intermetallic Sr3In2Al2 [C2/m, No. 12] by r2SCAN => width of the photon-energy range with hyperbolic dispersion 0.26 eV, interband ε_2 averaged over 800–2500 nm 23
intermetallic La3MgAg2 [P4/mmm, No. 123] by r2SCAN => width of the photon-energy range with hyperbolic dispersion 0.00 eV, interband ε_2 averaged over 800–2500 nm 31
intermetallic CaAu6Al4 [P-6m2, No. 187] by r2SCAN => width of the photon-energy range with hyperbolic dispersion 0.00 eV, interband ε_2 averaged over 800–2500 nm 53
intermetallic YMg5Ni2 [Immm, No. 71] by r2SCAN => width of the photon-energy range with hyperbolic dispersion 0.00 eV, interband ε_2 averaged over 800–2500 nm 38
ScHf2Ti3N6 [C2/m] by r2SCAN => width of the photon-energy range with hyperbolic dispersion 0.00 eV, interband ε_2 averaged over 800–2500 nm 22
Y5Se7 [C2/m] by r2SCAN+rVV10 => width of the photon-energy range with hyperbolic dispersion 0.54 eV, interband ε_2 averaged over 800–2500 nm 3.6
Sr2YPt4Sn3 [P-4m2] by r2SCAN => width of the photon-energy range with hyperbolic dispersion 0.00 eV, interband ε_2 averaged over 800–2500 nm 35
Ca2Ga3Al [Fmmm] by r2SCAN => width of the photon-energy range with hyperbolic dispersion 0.00 eV, interband ε_2 averaged over 800–2500 nm 11
nickel palladium arsenide (Ni2Pd4As3) [Amm2, No. 38] by r2SCAN => width of the photon-energy range with hyperbolic dispersion 0.00 eV, interband ε_2 averaged over 800–2500 nm 28
ordered Hf0.5Zr0.5 [C2/m, No. 12] by r2SCAN => width of the photon-energy range with hyperbolic dispersion 0.00 eV, interband ε_2 averaged over 800–2500 nm 37
intermetallic BaIr2Zn3 [Cmcm, No. 63] by r2SCAN => width of the photon-energy range with hyperbolic dispersion 0.00 eV, interband ε_2 averaged over 800–2500 nm 40
La3Cu2Zn9 [Immm] by r2SCAN => width of the photon-energy range with hyperbolic dispersion 0.00 eV, interband ε_2 averaged over 800–2500 nm 54
platinum indium antimonide (Pt12In3Sb) [P4/mmm, No. 123] by r2SCAN => width of the photon-energy range with hyperbolic dispersion 0.00 eV, interband ε_2 averaged over 800–2500 nm 33
intermetallic SrAcPd2 [Amm2, No. 38] by r2SCAN => width of the photon-energy range with hyperbolic dispersion 0.00 eV, interband ε_2 averaged over 800–2500 nm 20
intermetallic Y3Ag2Ga [P-3m1, No. 164] by r2SCAN => width of the photon-energy range with hyperbolic dispersion 0.00 eV, interband ε_2 averaged over 800–2500 nm 23
Ba4CuAu3 [Pmm2] by r2SCAN => width of the photon-energy range with hyperbolic dispersion 0.00 eV, interband ε_2 averaged over 800–2500 nm 20
Ca4Pt2Au [R-3m] by r2SCAN => width of the photon-energy range with hyperbolic dispersion 0.00 eV, interband ε_2 averaged over 800–2500 nm 37
intermetallic Sc4Ir5Ga [P4/mmm, No. 123] by r2SCAN => width of the photon-energy range with hyperbolic dispersion 0.00 eV, interband ε_2 averaged over 800–2500 nm 56
intermetallic Sr2Au4ZnSn3 [P-4m2, No. 115] by r2SCAN => width of the photon-energy range with hyperbolic dispersion 0.00 eV, interband ε_2 averaged over 800–2500 nm 27
intermetallic Y2Ir2Al3 [C2/m, No. 12] by r2SCAN => width of the photon-energy range with hyperbolic dispersion 0.00 eV, interband ε_2 averaged over 800–2500 nm 31
Ag5AsSe6 [C2/m, No. 12] by r2SCAN => width of the photon-energy range with hyperbolic dispersion 0.00 eV, interband ε_2 averaged over 800–2500 nm 35
Y2IrPdGa4 [Amm2] by r2SCAN => width of the photon-energy range with hyperbolic dispersion 0.00 eV, interband ε_2 averaged over 800–2500 nm 25
intermetallic Ag3In5 [P63/mcm, No. 193] by r2SCAN => width of the photon-energy range with hyperbolic dispersion 0.00 eV, interband ε_2 averaged over 800–2500 nm 82
intermetallic Y2Pt4Zn3Al [P-4m2, No. 115] by r2SCAN => width of the photon-energy range with hyperbolic dispersion 0.00 eV, interband ε_2 averaged over 800–2500 nm 40
intermetallic Ba2Au3Ga6 [P-62m, No. 189] by r2SCAN => width of the photon-energy range with hyperbolic dispersion 0.00 eV, interband ε_2 averaged over 800–2500 nm 47
Zr5Si [Cmmm] by r2SCAN => width of the photon-energy range with hyperbolic dispersion 0.00 eV, interband ε_2 averaged over 800–2500 nm 43
Y3CuAu2Cd2In [Amm2, No. 38] by r2SCAN => width of the photon-energy range with hyperbolic dispersion 0.00 eV, interband ε_2 averaged over 800–2500 nm 30
intermetallic Mg6PdSn [P4/mmm, No. 123] by r2SCAN => width of the photon-energy range with hyperbolic dispersion 0.00 eV, interband ε_2 averaged over 800–2500 nm 48
Bi4As3S [Pm, No. 6] by r2SCAN+rVV10 => width of the photon-energy range with hyperbolic dispersion 0.03 eV, interband ε_2 averaged over 800–2500 nm 40
intermetallic VMoRuPt [Pmmm, No. 47] by r2SCAN => width of the photon-energy range with hyperbolic dispersion 0.00 eV, interband ε_2 averaged over 800–2500 nm 40
intermetallic Y3Mg3NiPt2 [P-62m, No. 189] by r2SCAN => width of the photon-energy range with hyperbolic dispersion 0.00 eV, interband ε_2 averaged over 800–2500 nm 40
intermetallic Y2PtGa [P4/mmm, No. 123] by r2SCAN => width of the photon-energy range with hyperbolic dispersion 0.00 eV, interband ε_2 averaged over 800–2500 nm 42